When Ni-site Pt (PtNi) (6-fold site) in monoclinic CoNi₂PdSi₄ [Pm] (dopant: Pt, 25%) is calculated with LDA, the near-Fermi-level density of states (DOS, window half-width ≈ 0.4 eV) is 0.292 states/eV per atom.
We ran SCAN on tetragonal N₄OTi₈ [P-4m2] and found that its near-Fermi-level density of states (DOS, window half-width ≈ 0.4 eV) is 0.583 states/eV per atom.
When a neutral N-site vacancy (VN) in tetragonal AuLaN [P4/nmm] (24 atoms per supercell) is calculated with MS0, the near-Fermi-level density of states (DOS, window half-width ≈ 0.4 eV) is 0.298 states/eV per atom.
We ran HSE on a neutral B interstitial (Bᵢ) in cubic O₁₂Sr₃Ta₄ [Im-3] (38 atoms per supercell) and found that its near-Fermi-level density of states (DOS, window half-width ≈ 0.4 eV) is 0.136 states/eV per atom.
We ran HSE on tetragonal AuCoNSr₂ [P4/mmm] and found that its near-Fermi-level density of states (DOS, window half-width ≈ 0.4 eV) is 0.365 states/eV per atom.
When orthorhombic Ga₂GeRh₅ [Pbam] is calculated with r²SCAN, the near-Fermi-level density of states (DOS, window half-width ≈ 0.4 eV) is 0.523 states/eV per atom.
We ran HISS on Ga substituting for Cu in CaCu2O3 [Pmmn] (1 in 16) and found that its near-Fermi-level density of states (DOS, window half-width ≈ 0.4 eV) is 0.178 states/eV per atom.
When Cu-site Mn (MnCu) in tetragonal CuPt₂Ti [P4/mmm] (1 of 8 replaced) is calculated with GGA-PBEsol, the near-Fermi-level density of states (DOS, window half-width ≈ 0.4 eV) is 0.514 states/eV per atom, the spin polarization near the Fermi level is -13.72 %, the total magnetic moment per cell is 3.976 Bohr magnetons and the largest on-site spin moment is 3.655 Bohr magnetons.
When Ag-site Ni (NiAg) in cubic AgLaYZn [F-43m] (1 of 8 replaced) is calculated with GGA-PBEsol, the near-Fermi-level density of states (DOS, window half-width ≈ 0.4 eV) is 0.981 states/eV per atom.
We ran PBEsol+SOC on Co-site Fe (FeCo) (site 3 of 3) in trigonal Co₃Cu₂Ni₅ [P3m1] (dopant: Fe, 16.7%) and found that its near-Fermi-level density of states (DOS, window half-width ≈ 0.4 eV) is 1.096 states/eV per atom, its total magnetic moment per cell is 17.24 Bohr magnetons, its largest on-site spin moment is 2.366 Bohr magnetons and its largest single-atom μ_orb (magnitude) is 0.075 Bohr magnetons.
When a neutral N interstitial (Nᵢ) in tetragonal CaIn₅Pd [P4/mmm] (28 atoms per supercell) is calculated with rev-vdW-DF2, the near-Fermi-level density of states (DOS, window half-width ≈ 0.4 eV) is 0.380 states/eV per atom.
We ran r²SCAN on monoclinic HfS₂Se₂Te₂Zr₂ [Cm] and found that its near-Fermi-level density of states (DOS, window half-width ≈ 0.4 eV) is 0.175 states/eV per atom.